Computed values

Compound	Symmetry	System	Method	Remark	M_tot(with vacancy) − M_tot(pristine) [Bohr magnetons]
monoclinic Dy5AsS5	C2/m, No. 12	neutral missing S atom	r²SCAN	4f moments left out	0.00